DFT results

Compound	Space group	Case	Theory	Remark	Result
LiMgPdSn	F-43m	In at the Mg position, x_In = 12.5%	r2SCAN	-	unit-cell parameter a 6.474 Å; avg. dopant–NN distance (8 neighbors) 2.802 Å; per-atom volume change ΔV/V0 0.794 %
Nb3Ru	-	thin film exposing the (010) face, film thickness ~9 Å, {110}-oriented with respect to the parent cubic axes, Mo in place of the outermost Nb	SG4	doubtful	density of states within about 0.2 eV of the Fermi energy 1.039 states/eV per atom
GeSi5	Pmm2	-	HSE06	-	calculated widest band gap in the vicinity of the Fermi level 1.050 eV; calculated E_LUMO − E_HOMO 1.050 eV
TiRuIrSn	I-4m2	Zn at the Sn position, 1/8 substitution	r2SCAN+SOC	doubtful: it includes the strain energy of another functional's geometry	substitution energy E_sub -0.21 eV
Rb2NaRhCl6(10-10)	P-3m1	6.0 Å slab	HSE06	-	IP 6.48 eV
Co3PdNi2	P3m1	(11-20) surface, 7.6 Å film	HSE06	-	highest spin magnetic moment among all atomic sites 2.377 μB
ordered CdS0.2Se0.8	I-4	neutral Cu in an interstitial position, 30-atom supercell, elemental reference states	r2SCAN	-	defect formation enthalpy ΔHf 2.01 eV
ordered Hf0.5Zr0.5Fe2	F-43m	neutral Zr vacancy, 24-atom supercell, elemental reference states	PBEsol	-	defect formation enthalpy ΔHf 3.51 eV